## wurtzite GaN with La on 25% of the cation sites, stress-free, one quasi-random Ga36La12N48 cell
HSE results
remark: not checked against measurements
kt^2: 2.5 %

## wurtzite-structure AlN containing 12.5 at.% beryllium and 12.5 at.% silicon relative to total cations, cell and ions relaxed to zero stress, single Al₃₆Be₆Si₆N₄₈ SQS cell
LDA results
remark: the same calculation in r2SCAN+rVV10 missed its lab check
kt^2: 6.2 %

## O-doped wurtzite Al₀.₇₅Sc₀.₂₅N with O on 6.25% of anion sites and charge-compensating vacancies on 2.08% of cation sites, (0001) layer biaxially strained by +3%, one Al₃₅Sc₁₂N₄₅O₃ quasirandom cell, no configurational averaging
r²SCAN results
remark: the same calculation in r2SCAN+rVV10 missed its lab check
kt^2: 27.0 %

## wurtzite-structure AlN containing 8.33 at.% calcium and 4.17 at.% tantalum relative to total cations, cell and ions relaxed to zero stress, single Al₄₂Ca₄Ta₂N₄₈ SQS cell
LDA results
remark: the same calculation in r2SCAN+rVV10 missed its lab check
kt^2: 11.2 %

## wurtzite Zn0.67Mg0.33O with Sn on 2.08% of the cation sites and compensating vacancies on 2.08% of the cation sites, stress-free, one quasi-random Zn30Mg16SnO48 cell
HSE results
remark: not checked against measurements; linear only in small strains; functionals disagree widely
kt^2: 19.8 %

## wurtzite-structure AlN containing 8.33 at.% beryllium and 8.33 at.% zirconium relative to total cations, cell and ions relaxed to zero stress, single Al₄₀Be₄Zr₄N₄₈ SQS cell
HSE results
remark: the same calculation in r2SCAN+rVV10 missed its lab check
kt^2: 8.9 %

## wurtzite GaN with Zn on 4.17% of the cation sites and Sn on 4.17% of the cation sites, stress-free, one quasi-random Ga44Zn2Sn2N48 cell
GGA-PBEsol results
remark: not checked against measurements
kt^2: 1.6 %

## germanium-doped wurtzite AlN (18.8% of the cation sites) with 6.25% compensating cation vacancies, cell and ions relaxed to zero stress, single Al₃₆Ge₉N₄₈ SQS cell
LDA results
remark: the same calculation in r2SCAN+rVV10 missed its lab check
kt^2: 7.8 %

## wurtzite Zn₀.₆₇Mg₀.₃₃O with 4.17% uncompensated vacancies on the oxygen sublattice, cell and ions relaxed to zero stress, single Zn₃₂Mg₁₆O₄₆ SQS cell
HSE results
remark: not checked against measurements
kt^2: 9.8 %

## wurtzite-structure GaN containing 8.33 at.% magnesium and 8.33 at.% zirconium relative to total cations, (0001) layer biaxially strained by -2%, one Ga₄₀Mg₄Zr₄N₄₈ quasirandom cell, no configurational averaging
r²SCAN results
remark: not checked against measurements
kt^2: 1.9 %

## wurtzite AlN with Ca on 4.17% of the cation sites and Sn on 4.17% of the cation sites, stress-free, one quasi-random Al44Ca2Sn2N48 cell
r²SCAN results
remark: the same calculation in r2SCAN+rVV10 missed its lab check
kt^2: 7.0 %

## B-doped wurtzite Al₀.₇₅Sc₀.₂₅N with B on 8.33% of cation sites, (0001) layer biaxially strained by -3%, one Al₃₂Sc₁₂B₄N₄₈ quasirandom cell, no configurational averaging
r²SCAN results
remark: the same calculation in r2SCAN+rVV10 missed its lab check
kt^2: 5.9 %

## layer-ordered wurtzite AlN with Sc on 50% of cation sites, all in every second (0001) cation layer, relaxed lattice, Al₂₄Sc₂₄N₄₈ simulation cell
r2SCAN+rVV10 results
remark: this method missed its lab check; functionals disagree widely
kt^2: 14.8 %

## Y-doped wurtzite Al₀.₆₇Sc₀.₃₃N with Y on 16.7% of cation sites, (0001) layer biaxially strained by +2%, one Al₂₄Sc₁₆Y₈N₄₈ quasirandom cell, no configurational averaging
r²SCAN results
remark: the same calculation in r2SCAN+rVV10 missed its lab check
kt^2: 32.6 %

## B-doped wurtzite Al₀.₆₇Sc₀.₃₃N with B on 8.33% of cation sites, (0001) layer biaxially strained by +1%, one Al₂₈Sc₁₆B₄N₄₈ quasirandom cell, no configurational averaging
r2SCAN+rVV10 results
remark: this method missed its lab check
kt^2: 19.6 %

## Y-doped wurtzite AlN with Y on 16.7% of cation sites, (0001) layer biaxially strained by +3%, one Al₄₀Y₈N₄₈ quasirandom cell, no configurational averaging
LDA results
remark: the same calculation in r2SCAN+rVV10 missed its lab check
kt^2: 20.8 %